Calculated properties

Sn7MgTl8P8S32 [#1] was studied in HSEsol, where its volume equals 24.4 Å³ per atom.